zincblende SiC, gold substituting for silicon, ground-state configuration in each charge state | DFT-HSE06 (remark: the spin is unsure; not checked against measurements) | ε(0/-1) − E_VBM at ΔV/V = -1.5% (hydrostatic) 1.683 eV | ε(0/-1) − E_VBM at ΔV/V = +1.5% (hydrostatic) 1.657 eV | (0/-1) transition level above the valence band maximum under -2% biaxial (001) in-plane strain, for the lowest-energy orientation 1.467 eV | (0/-1) transition level above the valence band maximum under +2% biaxial (001) in-plane strain, for the lowest-energy orientation 1.419 eV | ε(0/-1) − E_VBM for the lowest-energy orientation under [110] uniaxial stress at -1% strain 1.576 eV
Ta [Im-3m, no. 229], randomly distributed substitutional Ag on Ta sites, 3.0 defects per 100 lattice sites | DFT-PBEsol | crystallographic density D_x 17.0 g cm⁻³ | volume dilatation referred to a perfect lattice of as many sites (uncertain by no less than 0.5 percentage points) -0.2 %
amorphous In-Ga-Zn-O (In:Ga:Zn = 1:4:1), Ga atom (bonded to 4 O; 3.32 Å from the defect) at interstitial H (charge +1; as a hydroxyl; nearest metals Ga at 2.4 Å, In at 2.8 Å, Ga at 2.8 Å, Ga at 3.0 Å and In at 3.1 Å) | LAK on r²SCAN geometries (remark: such values missed their lab check; a learned potential made the glass) | ⁷¹Ga quadrupole coupling constant (C_Q) 20.3 MHz
gas-phase conversion of TaH2Br3 to TaH3Br2 via protonolysis by H2 with release of HBr | CCSD(T)//ωB97X-D3(BJ) (remark: the same calculation in ωB97M-V missed its lab check on transition metals' reaction enthalpies) | heat of reaction ΔH at 298 K 141.2 kJ mol⁻¹
Li and Ti co-doped wurtzite AlN (2.08% and 4.17% of cation sites, respectively), zero stress, single Al45Ti2LiN48 SQS, lowest-energy unconstrained switching path found, 48 f.u. reversed | DFT-PBEsol (remark: not checked against measurements) | polarization switching barrier 81.1 meV per formula unit
O vacancy with added NH near the interface of amorphous Al2O3 on ZnO(11-20), 0.5 Å into the a-Al2O3 from interface 1 | DFT-HSE06 (remark: one site in one model; a metastable level; the glass itself may hold the carrier; the passivant doesn't stay bonded at the defect; this method missed its lab check) | +1/0 trap level above the ZnO valence band edge 0.92 eV
Co interstitial embedded within the layer of free-standing monolayer InSe | DFT-HSE06 (remark: not checked against measurements) | binding energy of the free neutral atom to the sheet (positive if bound) 1.69 eV
amorphous In-Ga-Zn-O (In:Ga:Zn = 1:2:1), O atom (bonded to 1 In, 1 Ga and 1 Zn; to 1 In and 2 Ga without the defect; 3.28 Å from the defect) at interstitial H (charge -1; as a hydroxyl; nearest metals Ga at 2.4 Å, Ga at 2.5 Å, In at 3.1 Å, Ga at 3.3 Å and Ga at 3.3 Å) | DFT-r2SCAN (remark: not checked against measurements; a learned potential made the glass; metals trap two of the electrons, and in HSE06 such forms are almost never as stable as charge +1; includes a lasting rearrangement of the glass; without the cell's charged background, about 0.2 eV higher per unit of positive charge; with the core hole its sign may differ) | O 1s BE shift (initial state only) vs. mean O BE of the defect-free film -0.28 eV | initial-state O 1s core-level binding energy shift relative to the same atom in the defect-free structure -0.64 eV
CH2C(CH2)NH surface species on a NiAl(100) slab with aluminum termination | r²SCAN+rVV10//rev-vdW-DF2 (remark: the same calculation in rev-vdW-DF2 missed its lab check) | reaction energy to form it from the gases CH4, NH3 and H2 1.01 eV
CHC(C)O* dissociation into CCO* and CH* on the Al/Ru-terminated RuAl(110) surface | harmonic transition-state theory on r²SCAN+rVV10//rev-vdW-DF2 (remark: the same calculation in rev-vdW-DF2 missed its lab check on barriers; the slab's lower magnetic state isn't used) | log10 k_fwd (s⁻¹) at 200 °C 11.9 | log10 k_fwd (s⁻¹) at 300 °C 12.1 | log10 k_fwd (s⁻¹) at 400 °C 12.3 | log10 of the backward rate constant in site⁻¹ s⁻¹ at 300 °C and unit coverages 3.7
bare Ru(0001), band of the umbrella of CH3 bonded to three Ru (one mode per cell) at the reacting site after the step OMe* → O* + CH3* (earlier: OMe is adsorbed alone), 1.0 nm² cell | DFT-PBEsol (remark: such values missed their lab check in r2SCAN+rVV10; the product may have lower forms) | ω_harm 1145 cm^-1
the aqueous cleavage of the Hf-O bond of Hf(OH)3-OTi(OH)3 (a cluster model of doped or mixed HfO2) by HCl, 3 further explicit waters, etchant at 1 mol/L, its parts already together, a path on which the metal first binds the new group | r²SCAN-D4/SMD//B3LYP-D4 (remark: this method missed its lab check; the change with temperature is unreliable; the metal has fewer neighbors than in many solids, so may react far more easily than its film; the metal may hold too few waters; ωB97M-V's barriers on metals are below measured ones; forms with a further bridge, which can be much lower, were left out) | lg(k/s⁻¹) per bond from Eyring theory at 80 °C and c(preassociated etchant) = 1 mol/L 3.1
CdTe [F-43m, no. 216], compressed along the [110] axis, cell otherwise free to relax | HSE06 on r²SCAN geometries (remark: past the first instability in r2SCAN; on a coarse k-mesh that may miss the band edges) | band-gap energy at the highest point of the r2SCAN stress–strain curve 0.14 eV
short-circuited W(110)/Pca2_1-ZrO2(001)/W(110) heterostructure, 8 cation planes thick, bcc W strained to fit the film, abrupt single-domain model, polarization counted from cubic fluorite, with 1/2 O removed and 1/2 F added for each outermost cation at its top interface | TASK on r²SCAN+rVV10 geometries (remark: not checked against measurements) | polarisation-induced change in mean electron barrier Δφ_n (both interfaces, up state minus down state) -0.10 eV
unsupported (01-11) film of hexagonal (P-3m1) La2O3, 6 cation layers thick, orientation referred to a 3.9 Å × 3.9 Å × 6.1 Å cell, 2×1 periodic cell, after adsorption of 3 HF per 55 Å² on each face | r²SCAN+rVV10 (remark: not checked against measurements) | diagonal component of the surface stress tensor along the 7.86 Å cell edge (tension positive) 1.33 N/m | transverse surface stress (90° to the 7.86 Å cell axis, tensile > 0) 1.03 N/m | absolute off-diagonal component of the surface stress tensor, with one axis along the 7.86 Å cell edge 0.19 N/m
amorphous In-Ga-Zn oxide (In:Ga:Zn = 5:1:3), O atom (bonded to 2 In and 2 Zn; 2.88 Å from the defect) at an O vacancy with one H 3.8 Å away (charge -1; as H on metal; the missing O was bonded to 1 Ga and 2 Zn; the metals nearest to the vacant site are In at 1.6 Å, In at 1.8 Å, Zn at 1.9 Å, Zn at 3.5 Å and In at 3.6 Å) | DFT-r2SCAN (remark: not checked against measurements; a learned potential made the glass; it may ionize in a larger cell; metals trap two of the electrons, and in HSE06 such forms are almost never as stable as charge +1; without the cell's charged background, about 0.2 eV higher per unit of positive charge; with the core hole its sign may differ) | O 1s BE shift (initial state only) vs. mean O BE of the defect-free film 0.30 eV | initial-state O 1s core-level binding energy shift relative to the same atom in the defect-free structure 0.05 eV
Ti-for-W substitution in a suspended 2H Janus WSSe monolayer | r²SCAN+rVV10 (remark: depends on the cell's size; such values missed their lab check) | (+1/0) charge transition level above the VBM -0.16 eV | (+1/0) charge transition level below the CBM 2.01 eV | position of the +1/0 defect transition level relative to E_vac -5.82 eV
threefold-coordinated Si atom with one dangling bond and three Si neighbours, near the interface between HfO2 and Si(001), 0.6 Å into the Si from interface 1, the upper (001) face of Si against HfO2, total charge 0, reaction: Si-F + H2O → Si-OH + HF | r²SCAN+rVV10 (remark: one path at one site in one model; the bonds that change differ from those named; an end point may not be fully relaxed; not checked against measurements) | E_rel of the initial state (ref. charge-neutral passivated site alone and free H2O) -0.47 eV | transition state (TS) energy with the non-interacting neutral passivated defect and H2O gas molecule as the reference 0.46 eV
surface-fluorinated α-Al2O3(0001), 15.3 F nm⁻², ligand transfer F* + SiCl(CH3)3 → Cl* + SiF(CH3)3, which hands Cl to a top Al atom (originally bonded to 3 O and 3 F), simulation cell with a 1.37 nm² cross-section parallel to the surface | transition-state theory on HSE06-D3(BJ)//r²SCAN+rVV10 (remark: r2SCAN+rVV10 missed its lab check on barriers; a lower path may exist; a surface atom is also pulled from its site) | log10 of the rate constant (s⁻¹) from the adsorbed state at 150 °C -20.2 | log10 of the rate constant (s⁻¹) from the adsorbed state at 250 °C -13.7 | log10 of the rate constant (s⁻¹) from the adsorbed state at 350 °C -9.3
Al on Si's site near the interface of SiO2 on the polar faces of 4H-SiC, 1.3 Å into the amorphous SiO2 from interface 2, the C face, (000-1), of 4H-SiC against SiO2, at a site bonded to 1 C + 3 O | DFT-HSE06 (remark: one site in one model) | net magnetic moment (spin only) in charge state 0 1 μ_B | minimum bond length at the Al atom (Al–O bond), charge state 0 1.661 Å | IAO charge of the Al atom, charge state 0 1.33 e | largest atomic Hirshfeld spin population, on C, charge state 0 0.46 μ_B
HF-induced splitting of Si(GeH3)(OH)2-GeH3 (SiGe model cluster) at its Si–Ge bond under aqueous conditions, no further explicit waters, etchant at 1 mol/L, an alternative to the lowest path found, dissociative path | DLPNO-CCSD(T)/CBS//B3LYP-D4 plus ωB97M-V/SMD solvation (remark: this method missed its lab check; ωB97M-V's barriers for Ge and SiGe are far above those from measured etch rates) | Gibbs free energy of activation ΔG‡ at 25 °C for the greatest climb from the reactants or any previously reached minimum 182.5 kJ mol⁻¹
VN [P-6m2], Ge migration by the vacancy mechanism, on V's site, paired with a vacancy of V, rich limits set by the pure elements or spontaneous vacancies, ignoring other compounds | optB86b-vdW on r²SCAN geometries (remark: the same calculation in r2SCAN missed its lab check; a structure wasn't relaxed in its final electronic state; diffusion in real samples may be far faster) | E_a for diffusion, equilibrium c_v, V-rich 6.97 eV | E_a for diffusion, equilibrium c_v, N-rich 4.23 eV
reaction Mo((CH3)3CN)2* → Mo(CH3C(CH2)(CH3)N)((CH3)3CN)* + H* on Si-terminated Mo5Si3(110) | harmonic transition-state theory on r²SCAN+rVV10//rev-vdW-DF2 (remark: the same calculation in rev-vdW-DF2 missed its lab check on barriers) | log10 k_fwd (s⁻¹) at 200 °C -3.0 | log10 k_fwd (s⁻¹) at 300 °C -0.2 | log10 k_fwd (s⁻¹) at 400 °C 1.7 | log10 of the backward rate constant in site⁻¹ s⁻¹ at 300 °C and unit coverages -6.8
Zn_6 cluster adsorbed on Ag(111), lowest-energy isomer identified, without surface reaction | r²SCAN+rVV10 (remark: this method missed its lab check) | island binding energy per atom with respect to well-separated adatoms (> 0 if bound) 0.32 eV | binding energy of one atom to the rest of the adsorbed cluster, relative to an isolated adatom (positive if bound) 0.57 eV | E_form per atom (vs. bulk metal) 0.29 eV | energy released per atom on forming the adsorbed cluster from free gas-phase atoms (positive if exothermic) 1.40 eV | E_frag (4 + 2 atoms, fragments adsorbed) 0.95 eV | E_frag (3 + 3 atoms, fragments adsorbed) 0.71 eV
alpha-quartz GeO2 [P3121, no. 152], aluminum–fluorine complex (Al_Ge–F_O), charge +1, spin 1/2, about C1 symmetry, nucleus: O with 1 Al at 1.68 Å and 1 Ge at 1.73 Å, 2.77 Å from the atom with the most spin | DD-PBE0 on HSE06 geometries (remark: HSE06, which gave the structure, may spread the hole too far) | isotropic hyperfine parameter a for ¹⁷O -2.73 MHz | anisotropic part b of the ¹⁷O hyperfine interaction (A∥ = a_iso + 2b) -7.10 MHz | ¹⁷O NQCC -5.80 MHz | N↑ − N↓ in the atom's Voronoi cell 0.038 electrons
Ir(111) surface step H2O2(a) → OOH(a) + H(a) (1.9 MeCp/nm² preadsorbed), 1.61 nm² of surface per periodic cell | harmonic transition-state theory on r²SCAN+rVV10//rev-vdW-DF2 (remark: the same calculation in rev-vdW-DF2 missed its lab check on clean surfaces' barriers) | log10 k_fwd (s⁻¹) at 200 °C 9.4 | log10 k_fwd (s⁻¹) at 300 °C 10.0 | log10 k_fwd (s⁻¹) at 400 °C 10.4
Sr and Sn co-doped wurtzite GaN (16.7% and 16.7% of cation sites, respectively), cell and ions relaxed to zero stress, single Ga32Sr8Sn8N48 SQS cell | r²SCAN+rVV10 (remark: not checked against measurements; the gap is narrow, which makes responses unsure) | basal-plane static dielectric constant at fixed strain 11.94 | low-frequency dielectric constant for E ∥ c, clamped cell 15.11
SiH2Cl2 on the As-dimer-terminated GaAs(100)-(2×2) surface with one H on each dimer, undissociated, 0.78 molecules/nm² | r²SCAN+rVV10 | E_def,surf 0.01 eV | E_def(adsorbate) 0.01 eV | interaction energy (E_int) of the distorted fragments, adsorbate and surface -0.43 eV | E_ads,nl (nonlocal dispersion part of the adsorption energy) -0.28 eV | zero-point vibrational energy difference upon adsorption 0.01 eV | largest harmonic wavenumber of the adsorbed species 2291 cm^-1
zinc-blende ZnSe [F-43m], Li on Zn's site next to a vacancy of Zn, charge -1 | DFT-r2SCAN | net atomic charge from Bader analysis for one Se atom 1.7 Å from the center of the defect -0.44 e | average Bader charge of 2 Se atoms 3.0 Å from the defect center -0.76 e | average Bader charge of 2 Se atoms 3.2 Å from the defect center -0.92 e | average Bader charge of 2 Zn atoms 3.4 Å from the defect center 0.79 e | net atomic charge from Bader analysis for one Se atom 3.5 Å from the center of the defect -0.38 e | net atomic charge from Bader analysis for one Se atom 4.2 Å from the center of the defect -0.91 e
HfO2 [P42/nmc], Ni on Hf's site | DFT-HSE06 | shortest Ni–O separation, defect charge +3 1.81 Å | Ni displacement from the ideal lattice site, charge state +3 0.40 Å | shortest Ni–O separation, defect charge -1 1.91 Å | Ni displacement from the ideal lattice site, charge state -1 0.00 Å | shortest Ni–O separation, defect charge -2 2.03 Å | Ni displacement from the ideal lattice site, charge state -2 0.27 Å
amorphous In-Ga oxide (In:Ga = 2:1), O atom (neighbours Ga at 1.89 Å (which has 4 O), Ga at 2.02 Å (5 O), In at 2.19 Å (7 O), In at 2.23 Å (6 O)), defect-free, quenched sample 2, 1 eV broadening, energy scale calibrated to ZnO's measured peak | LAK with a full core hole on r²SCAN geometries (remark: such values missed their lab check; a learned potential made the glass) | O K-edge XANES onset energy at σ = 0.25 Mb 532.31 eV | O K-edge XAS centroid (528–548 eV) 538.82 eV | E_peak (O K-edge XAS, peak 1 of 4) 534.5 eV | hν at the 2nd of 4 O K-edge absorption maxima 538.5 eV | oxygen K-edge NEXAFS peak position (3rd peak out of 4) 541.5 eV | location of the 4th of 4 maxima in the O K-edge absorption cross-section 545.8 eV
Si(100)-(2×1):F with one F per dimer atom, etch step (*Si)SnF3 → *SiF + SnF2(g) (SnF2 leaving; once the site has reacted with 2 F2; Sn in place of the reacting Si atom), computational cell spanning 1.18 nm² in the surface plane | HSE06-D3(BJ)//r²SCAN+rVV10 (remark: not checked against measurements; may include the relief of strain in an etched pit) | ΔE_r with products still adsorbed -0.81 eV